gas-phase protonolysis of (EtCp)Rh(CO)2 by CH3SH, giving Rh(CH3S)(CO)2 and EtCpH, EtCpH: 1-ethylcyclopentadiene; r²SCAN-D4//ωB97X-D3(BJ) (remark: the same calculation in ωB97M-V missed its lab check on activation energies; the saddle lies below the separated products; part of the path wasn't followed, so the barrier may be higher); Δ‡H at 298 K (singlet PES, referenced to separated reactants): 43.0 kJ mol⁻¹
ligand redistribution WBr5(g) + SiH2I2(g) → WBr4I(g) + SiH2BrI(g); PBE0-D3(BJ)//ωB97X-D3(BJ) (remark: not checked against measurements; strong spin-orbit coupling is left out); Δ‡H at 298 K (doublet PES, referenced to separated reactants): 42.3 kJ mol⁻¹
Si(CH3)2(OH)2 + H2O → Si(CH3)(OH)3 + CH4 (gas-phase protonolysis); ωB97M-V//ωB97X-D3(BJ) (remark: this method missed its lab check on activation energies); Δ‡H at 298 K (singlet PES, referenced to separated reactants): 163.1 kJ mol⁻¹
gas-phase protonolysis Sn(N(CH3)2)4 + CH3OH → Sn(N(CH3)2)3(CH3O) + HN(CH3)2; ωB97M-V//ωB97X-D3(BJ) (remark: this method missed its lab check on activation energies); Δ‡H at 298 K (singlet PES, referenced to separated reactants): -9.3 kJ mol⁻¹
ligand redistribution Ta(CH3)3I2(g) + Al(CH3)3(g) → Ta(CH3)4I(g) + Al(CH3)2I(g); r²SCAN-D4//ωB97X-D3(BJ) (remark: not checked against measurements; the saddle lies below the separated products; a lower saddle may exist); Δ‡H at 298 K (singlet PES, referenced to separated reactants): -11.0 kJ mol⁻¹
PtHCl(CO)2 + H2 → PtH2(CO)2 + HCl (gas-phase protonolysis); CCSD(T)//ωB97X-D3(BJ) (remark: the same calculation in ωB97M-V missed its lab check on activation energies; its basis overbinds saddles with such heavy atoms, so the barrier is probably too low); Δ‡H at 298 K (singlet PES, referenced to separated reactants): 125.9 kJ mol⁻¹
the gas-phase protolysis Sn(CH3O)(CH3)3 + CH3OH → Sn(CH3O)2(CH3)2 + CH4; PBE0-D3(BJ)//ωB97X-D3(BJ) (remark: the same calculation in ωB97M-V missed its lab check on activation energies); Δ‡H at 298 K (singlet PES, referenced to separated reactants): 103.5 kJ mol⁻¹
gas-phase CH3CH2I activation by Co(CH2CHCH2)(CO)2 through oxidative addition to yield Co(CH2CHCH2)(C2H5)I(CO)2; ωB97M-V//ωB97X-D3(BJ) (remark: this method missed its lab check on activation energies; backside and radical paths weren't searched); Δ‡H at 298 K (singlet PES, referenced to separated reactants): 119.6 kJ mol⁻¹
gas-phase abstraction SiH(N(CH3)2)3 + NH2 → SiH(N(CH2)(CH3))(N(CH3)2)2 + NH3; ωB97M-V//ωB97X-D3(BJ) (remark: this method missed its lab check on activation energies); Δ‡H at 298 K (doublet PES, referenced to separated reactants): 10.7 kJ mol⁻¹
gas-phase HF activation by RhCl(PF3) through oxidative addition to yield RhHClF(PF3); r²SCAN-D4//ωB97X-D3(BJ) (remark: the same calculation in ωB97M-V missed its lab check on activation energies); 298 K activation enthalpy for the triplet channel measured from the separated-reactant asymptote: 82.5 kJ mol⁻¹
gas-phase protonolysis Al(CH3CH(CH3)O)(CH3)2 + HBr → Al(CH3CH(CH3)O)(CH3)Br + CH4; ωB97M-V//ωB97X-D3(BJ) (remark: this method missed its lab check on activation energies); Δ‡H at 298 K (singlet PES, referenced to separated reactants): 8.7 kJ mol⁻¹
gas-phase abstraction Sc(acac)3 + CH3 → Sc(CH3C(O)CHC(CH2)O)(acac)2 + CH4, acac: acetylacetonate; PBE0-D3(BJ)//ωB97X-D3(BJ) (remark: the same calculation in ωB97M-V missed its lab check on activation energies); Δ‡H at 298 K (doublet PES, referenced to separated reactants): 20.1 kJ mol⁻¹
gas-phase reaction of Rh(C2H4)2(acac) with HI to give RhH(C2H4)2(acac)I, acac: acetylacetonate; r²SCAN-D4//ωB97X-D3(BJ) (remark: the same calculation in ωB97M-V missed its lab check on activation energies; part of the path wasn't followed, so the barrier may be higher); Δ‡H at 298 K (singlet PES, referenced to separated reactants): -16.2 kJ mol⁻¹
MoOF4 + H2O2 → MoO(OOH)F3 + HF (gas-phase protonolysis); CCSD(T)//ωB97X-D3(BJ) (remark: the same calculation in ωB97M-V missed its lab check on activation energies; its basis overbinds saddles with such heavy atoms, so the barrier is probably too low); Δ‡H at 298 K (singlet PES, referenced to separated reactants): 24.3 kJ mol⁻¹
the gas-phase ligand exchange SiH3N(CH3)2 + SiH(CH3)3 → SiH4 + Si(CH3)3(N(CH3)2); r²SCAN-D4//ωB97X-D3(BJ) (remark: not checked against measurements); Δ‡H at 298 K (singlet PES, referenced to separated reactants): 106.4 kJ mol⁻¹
gas-phase silyl group transfer between VOCl3 and SiH2Cl2 producing VO(SiHCl2)Cl2 and HCl; r²SCAN-D4//ωB97X-D3(BJ) (remark: not checked against measurements); Δ‡H at 298 K (singlet PES, referenced to separated reactants): 154.1 kJ mol⁻¹
gas-phase oxygen atom transfer (OAT) reaction of IrCl3 with N2O forming IrOCl3 and N2; r²SCAN-D4//ωB97X-D3(BJ) (remark: the same calculation in ωB97M-V missed its lab check on activation energies; strong spin-orbit coupling is left out; a far lower saddle may exist); Δ‡H at 298 K (singlet PES, referenced to separated reactants): 73.2 kJ mol⁻¹
gas-phase reaction MoCp2 + cyclo[NHSiH2NHSiH2] → MoH(cyclo[NSiH2NHSiH2])Cp2, second reactant: a molecular model of a silazane ring of two Si; surface modeled: silicon nitride; PBE0-D3(BJ)//ωB97X-D3(BJ) (remark: not checked against measurements; a structure keeps a stray imaginary mode); 298 K activation enthalpy for the triplet channel measured from the separated-reactant asymptote: 123.9 kJ mol⁻¹
gas-phase protolysis Rh(EtCp)(cod) + CH3OH → Rh(CH3O)(cod) + EtCpH, EtCpH: 1-ethylcyclopentadiene, cod: 1,5-cyclooctadiene; r²SCAN-D4//ωB97X-D3(BJ) (remark: the same calculation in ωB97M-V missed its lab check on activation energies; the saddle lies below the separated products); Δ‡H at 298 K (singlet PES, referenced to separated reactants): 77.9 kJ mol⁻¹
gas-phase insertion WH2Cp2 + SiF2 → WH(SiHF2)Cp2; ωB97M-V//ωB97X-D3(BJ) (remark: this method missed its lab check on activation energies); Δ‡H at 298 K (singlet PES, referenced to separated reactants): 107.5 kJ mol⁻¹
the gas-phase protolysis MoO2(acac)2 + HCl → MoO2(acac)Cl + Hacac, Hacac: acetylacetone (enol), acac: acetylacetonate; ωB97M-V//ωB97X-D3(BJ) (remark: this method missed its lab check on activation energies); Δ‡H at 298 K (singlet PES, referenced to separated reactants): 36.5 kJ mol⁻¹
gas-phase reaction of RuCl4 with CH3CH(CH3)OH to form Ru(CH3CH(CH3)O)Cl3 by proton transfer and HCl elimination; PBE0-D3(BJ)//ωB97X-D3(BJ) (remark: the same calculation in ωB97M-V missed its lab check on activation energies; the saddle lies below the separated products; a ground state's spin is unsure); Δ‡H at 298 K (singlet PES, referenced to separated reactants): -1.7 kJ mol⁻¹
ligand redistribution RhCl3(g) + SiH2I2(g) → RhCl2I(g) + SiH2ClI(g); PBE0-D3(BJ)//ωB97X-D3(BJ) (remark: not checked against measurements; a ground state's spin is unsure); Δ‡H at 298 K (singlet PES, referenced to separated reactants): -61.3 kJ mol⁻¹
gas-phase protolysis MoCp2Cl2 + CH3OH → Mo(CH3O)CpCl2 + CpH; PW6B95-D3(BJ)//ωB97X-D3(BJ) (remark: the same calculation in ωB97M-V missed its lab check on activation energies); 298 K activation enthalpy for the triplet channel measured from the separated-reactant asymptote: 112.0 kJ mol⁻¹